Simulation summary

Task: estimate the r²SCAN result for GaSb (F-43m) with Se on 1.56% of the Sb sites (2.7×10²⁰ cm⁻³) (periodic array of neutral dopants, at the undoped r2SCAN+rVV10 lattice, no spin-orbit coupling) (remark: the same calculation in HSE06 missed its lab check).
Answer: ΔE$_{BM}$ (pristine host, rigid-band model, equal electron density) 0.456 eV, rigid-band conductivity effective mass of the pure host at the same free-electron density 0.153 m_0 and unscreened plasma energy E$_{p}$ for an equal density of conduction electrons in the frozen band structure of the undoped crystal 1.58 eV

Task: estimate the r²SCAN result for F-substituted In$_{2}$O$_{3}$ (Ia-3, 1.04% of O atoms replaced, dopant density 4.8×10²⁰ cm⁻³) (without spin-orbit coupling, periodic arrangement of neutral dopant atoms, undoped bulk r2SCAN cell dimensions) (remark: the same calculation in HSE06 missed its lab check).
Answer: ΔE$_{BM}$ (pristine host, rigid-band model, equal electron density) 0.854 eV, rigid-band conductivity effective mass of the pure host at the same free-electron density 0.329 m_0 and unscreened plasma energy E$_{p}$ for an equal density of conduction electrons in the frozen band structure of the undoped crystal 1.41 eV

Task: estimate the HSE06 on r2SCAN geometries result for substitutionally Ga-doped w-CdS (P6_3mc), Ga on 6.25% of the Cd sites, 1.2×10²¹ cm⁻³ (periodically repeated neutral impurity, at the pure host's r2SCAN+rVV10 lattice constants, SOC not included) (remark: this method missed its lab check).
Answer: ΔE$_{BM}$ (pristine host, rigid-band model, equal electron density) 1.634 eV, rigid-band conductivity effective mass of the pure host at the same free-electron density 0.481 m_0 and unscreened plasma energy E$_{p}$ for an equal density of conduction electrons in the frozen band structure of the undoped crystal 1.89 eV

Q: What does r²SCAN give for InGaZnO4 (R3m) with H on 1% of the O sites (4.9×10²⁰ cm⁻³) (crystal with Ga and Zn in separate layers, periodic array of neutral dopants, site beside 1 Ga and 3 Zn, at the undoped r2SCAN lattice, no spin-orbit coupling) (remark: the same calculation in HSE06 missed its lab check)?
A: The ΔE$_{BM}$ (pristine host, rigid-band model, equal electron density) is 0.794 eV, the rigid-band conductivity effective mass of the pure host at the same free-electron density is 0.354 m_0 and the unscreened plasma energy E$_{p}$ for an equal density of conduction electrons in the frozen band structure of the undoped crystal is 1.38 eV.

Task: estimate the LAK on r2SCAN geometries result for GaSb (F-43m) with S replacing 1.56% of the Sb atoms (2.7×10²⁰ cm⁻³) (periodically repeated neutral impurity, at the pure host's r2SCAN+rVV10 lattice constants, SOC not included) (remark: the same calculation in HSE06 missed its lab check; the sampled k-points may miss some valleys).
Answer: optical gap widening in a charged cell of the undoped host with as many extra electrons and a uniform positive background 0.384 eV, m*$_{e}$,opt of the undoped host at matched carrier density with jellium compensation 0.162 m_0 and unscreened Drude plasma energy with the dopants replaced by jellium at the same free-electron density 1.53 eV

Task: estimate the LAK on r2SCAN+rVV10 geometries result for heavily Zn-doped γ-InSe (R3m), [Zn] = 3.4×10²⁰ cm⁻³ (2% of In sites) (bulk layered material, dopants in the neutral charge state, periodically repeated, on the site beside 3 Se and 1 In below the midplane of its layer (along z), pristine-host r2SCAN+rVV10 cell, 3m point symmetry, without SOC) (remark: the same calculation in HSE06 missed its lab check; another form is close in energy, and other methods may prefer it).
Answer: shift of the absorption onset to higher energy on adding as many holes to the rigid bands of the undoped host 0.460 eV, optical effective mass m*$_{opt}$ (undoped host, rigid bands, same hole concentration) 0.504 m_0 and unscreened ħω_p (undoped host, rigid bands, same hole concentration) 0.964 eV

Task: estimate the r2SCAN on r2SCAN+rVV10 geometries result for heavily Cl-doped γ-InSe (R3m), [Cl] = 3.4×10²⁰ cm⁻³ (2% of Se sites) (layered bulk, periodic neutral impurities, site with 3 In neighbors in the layer's upper half (z), cell held at the host r2SCAN+rVV10 lattice, SOC neglected) (remark: the same calculation in HSE06 missed its lab check; the sampled k-points may miss some valleys).
Answer: optical gap widening in a charged cell of the undoped host with as many extra electrons and a uniform positive background 0.826 eV, m*$_{e}$,opt of the undoped host at matched carrier density with jellium compensation 0.314 m_0 and unscreened Drude plasma energy with the dopants replaced by jellium at the same free-electron density 1.22 eV

Task: estimate the LAK on r2SCAN geometries result for Cl-doped ZnSe (F-43m, 6.25% of Se sites substituted, 1.4×10²¹ cm⁻³) (without spin-orbit coupling, periodic arrangement of neutral dopant atoms, undoped bulk r2SCAN cell dimensions) (remark: the same calculation in HSE06 missed its lab check).
Answer: ΔE$_{BM}$ (pristine host, rigid-band model, equal electron density) 1.385 eV, rigid-band conductivity effective mass of the pure host at the same free-electron density 0.412 m_0 and unscreened plasma energy E$_{p}$ for an equal density of conduction electrons in the frozen band structure of the undoped crystal 2.14 eV

Q: What does r²SCAN give for In_Cd-doped wurtzite CdSe (P63mc, 1.39% of Cd sites, 2.4×10²⁰ cm⁻³) (periodically repeated neutral impurity, at the pure host's r2SCAN+rVV10 lattice constants, SOC not included) (remark: the same calculation in HSE06 missed its lab check)?
A: The ΔE$_{BM}$ (pristine host, rigid-band model, equal electron density) is 0.905 eV, the rigid-band conductivity effective mass of the pure host at the same free-electron density is 0.260 m_0 and the unscreened plasma energy E$_{p}$ for an equal density of conduction electrons in the frozen band structure of the undoped crystal is 1.14 eV.